Q: What does DLPNO-CCSD(T)/CBS//B3LYP-D4 plus ωB97M-V/SMD solvation with no outer waters and a literature proton hydration energy give for the aqueous equilibrium [WO(O2)2(OH)(H2O)]⁻ ⇌ [WO(O2)2(OH)2]²⁻ + H⁺ (ligand, in any protonation state: peroxide) (remark: the same calculation in ωB97M-V/SMD missed its lab check; the method's mean absolute error on like measurements is 4.4 log units)?
A: The −log K_a at 25 °C is 15.1.

Q: What does ωB97M-V/SMD//B3LYP-D4 with 12 explicit outer waters give for the aqueous equilibrium [SeO(OH)2] ⇌ [SeO2(OH)]⁻ + H⁺ (remark: this method missed its lab check; the method's mean absolute error on like measurements is 1.6 log units)?
A: The −log K_a at 25 °C is 3.2 and the standard reaction free energy ΔG° at 25 °C is 18.0 kJ/mol.

Task: estimate the ωB97M-V/C-PCM//B3LYP-D4 with no outer waters and a literature proton hydration energy result for H⁺ release from aqueous [Cd(H2PO4)(H2O)5]⁺ to form dissolved [Cd(HPO4)(H2O)5] (ligand, in any protonation state: phosphate) (remark: the same calculation in ωB97M-V/SMD missed its lab check).
Answer: −log K_a at 25 °C 6.4

Task: estimate the r²SCAN-D4/SMD//B3LYP-D4 with no outer waters and a literature proton hydration energy result for the aqueous-phase deprotonation [Ir(NH3)(H2O)5]³⁺ → [Ir(NH3)(OH)(H2O)4]²⁺ + H⁺ (remark: the same calculation in ωB97M-V/SMD missed its lab check; the method's mean absolute error on like measurements is 4.0 log units).
Answer: −log K_a at 25 °C -2.5

Task: estimate the ωB97M-V/SMD//B3LYP-D4 with 12 explicit outer waters result for H⁺ release from aqueous [Ni(C2H3O2)(H2O)5]⁺ to form dissolved [Ni(C2H3O2)(OH)(H2O)4] (ligand, in any protonation state: acetate) (remark: this method missed its lab check; the method's mean absolute error on like measurements is 1.6 log units).
Answer: −log K_a at 25 °C 8.6 and standard reaction free energy ΔG° at 25 °C 49.3 kJ/mol

Q: What does r²SCAN-D4/SMD//B3LYP-D4 with 12 explicit outer waters give for the aqueous equilibrium [Sc(NH3)(H2O)7]³⁺ ⇌ [Sc(NH3)(OH)(H2O)4]²⁺ + 2 H2O + H⁺ (remark: the same calculation in ωB97M-V/SMD missed its lab check; the method's mean absolute error on like measurements is 2.6 log units)?
A: The −log K_a at 25 °C is -0.2.

Q: What does ωB97M-V/SMD//B3LYP-D4 with 12 explicit outer waters plus a DLPNO-CCSD(T) correction found without them give for the aqueous equilibrium [Ge(C2H4NO2)(OH)4]⁻ + H2O ⇌ [Ge(C2H4NO2)(OH)5]²⁻ + H⁺ (ligand, in any protonation state: glycinate) (remark: the same calculation in ωB97M-V/SMD missed its lab check; the method's mean absolute error on like measurements is 1.9 log units)?
A: The −log K_a at 25 °C is 16.1.

Q: What does ωB97M-V/SMD//B3LYP-D4 with no outer waters and a literature proton hydration energy give for [Zn(H2O)6]²⁺(aq) ⇌ [Zn(OH)(H2O)5]⁺(aq) + H⁺(aq) (remark: this method missed its lab check; the method's mean absolute error on like measurements is 4.1 log units)?
A: The −log K_a at 25 °C is 7.8 and the standard reaction free energy ΔG° at 25 °C is 44.6 kJ/mol.

Q: What does ωB97M-V/SMD//B3LYP-D4 with 12 explicit outer waters give for the aqueous equilibrium [VO(O2)2(H2O)]⁻ ⇌ [VO(O2)2(OH)]²⁻ + H⁺ (ligand, in any protonation state: peroxide) (remark: this method missed its lab check; the method's mean absolute error on like measurements is 1.6 log units)?
A: The −log K_a at 25 °C is 8.9 and the standard reaction free energy ΔG° at 25 °C is 50.5 kJ/mol.

Task: estimate the r²SCAN-D4/SMD//B3LYP-D4 with 12 explicit outer waters result for the reaction [La(H2PO4)(H2O)8]²⁺ ⇌ [La(HPO4)(H2O)7]⁺ + H2O + H⁺ in aqueous solution (ligand, in any protonation state: phosphate) (remark: the same calculation in ωB97M-V/SMD missed its lab check; the method's mean absolute error on like measurements is 2.6 log units).
Answer: −log K_a at 25 °C 1.4

Q: What does ωB97M-V/SMD//B3LYP-D4 with 12 explicit outer waters plus a DLPNO-CCSD(T) correction found without them give for the acid ionization [CrO2(O2)(H2O)](aq) ⇌ H⁺(aq) + [CrO2(O2)(OH)]⁻(aq) (ligand, in any protonation state: peroxide) (remark: the same calculation in ωB97M-V/SMD missed its lab check; the method's mean absolute error on like measurements is 1.9 log units; a large T1 diagnostic)?
A: The −log K_a at 25 °C is 4.2.

Task: estimate the r²SCAN-D4/SMD//B3LYP-D4 with no outer waters and a literature proton hydration energy result for C2H4O2(aq) ⇌ H⁺(aq) + C2H3O2⁻(aq) (ligand, in any protonation state: acetate) (remark: the same calculation in ωB97M-V/SMD missed its lab check; the method's mean absolute error on like measurements is 3.4 log units).
Answer: −log K_a at 25 °C 8.2

Q: What does LC-ωPBE-D3(BJ)/SMD//B3LYP-D4 with no outer waters and a literature proton hydration energy give for the aqueous-phase reaction CdF2(H2O)4 → CdF2(OH)(H2O)⁻ + 2 H2O + H⁺ (remark: the same calculation in ωB97M-V/SMD missed its lab check; the method's mean absolute error on like measurements is 4.1 log units)?
A: The −log K_a at 25 °C is 10.5.

Task: estimate the PBE0-D3(BJ)/SMD//B3LYP-D4 with no outer waters and a literature proton hydration energy result for the aqueous equilibrium [MoO2(C2O4)(OH)(H2O)]⁻ ⇌ [MoO3(C2O4)]²⁻ + H2O + H⁺ (ligand, in any protonation state: oxalate) (remark: the same calculation in ωB97M-V/SMD missed its lab check; the method's mean absolute error on like measurements is 4.1 log units).
Answer: −log K_a at 25 °C 4.2

Task: estimate the LC-ωPBE-D3(BJ)/SMD//B3LYP-D4 with no outer waters and a literature proton hydration energy result for H⁺ release from aqueous [PdCl(H2O)3]⁺ to form dissolved [PdCl(OH)(H2O)2] (remark: the same calculation in ωB97M-V/SMD missed its lab check; the method's mean absolute error on like measurements is 4.1 log units).
Answer: −log K_a at 25 °C 3.0

Task: estimate the ωB97M-V/SMD//B3LYP-D4 with no outer waters and a literature proton hydration energy result for the aqueous equilibrium [Fe(C3H4N2)(H2O)5]²⁺ ⇌ [Fe(C3H4N2)(OH)(H2O)4]⁺ + H⁺ (ligand, in any protonation state: pyrazole) (remark: this method missed its lab check; the method's mean absolute error on like measurements is 4.1 log units).
Answer: −log K_a at 25 °C 6.2 and standard reaction free energy ΔG° at 25 °C 35.5 kJ/mol